## Bi4S3O4 (Amm2)
HSE12+SOC results
calculated direct gap Eg,dir: 1.874 eV

## Cu2MgSiSeTe3 (Cm), +0.75% biaxial strain in the (001) plane
HISS results
calculated direct gap Eg,dir: 2.086 eV
strain-induced change in total energy: 0.636 meV/atom
average in-plane stress (tensile positive): 0.512 GPa

## PbGeSi4 (Cm)
EV93 results
calculated direct gap Eg,dir: 0.608 eV

## ZrP2O6F2 (P-3m1), +3% biaxial strain in the (0001) plane
LDA results
calculated direct gap Eg,dir: 3.667 eV

## In2MgGeN4 (I-42m)
DD-PBE0 results
calculated direct gap Eg,dir: 1.829 eV

## B7AlN8 (P3m1)
PBEsol results
calculated direct gap Eg,dir: 4.249 eV

## Bi2O2Se (I4/mmm), at 2.5 GPa
HSE06 results
calculated direct gap Eg,dir: 2.344 eV

## Al5As2P3 (R3m)
LDA results
calculated direct gap Eg,dir: 2.152 eV

## ZnMgCs2STe2 (Cm)
PBEsol results
calculated direct gap Eg,dir: 2.097 eV

## BiGa2SbSe4Te2 (Cm), on the lattice of In2BiSbSe4Te2
r²SCAN+D3(BJ) results
remark: doubtful: the gap is so narrow that the bands may be crossed or inverted
calculated direct gap Eg,dir: 0.244 eV

## rutile GeO2 (P42/mnm), +1% biaxial strain in the (110) plane
r²SCAN results
calculated direct gap Eg,dir: 2.140 eV
expt.: unstrained GeO2 (rutile, P42/mnm): optical gap 5.35 eV (direct-allowed transition)

## AuC2N3 (Cmcm)
DSH results
calculated direct gap Eg,dir: 4.850 eV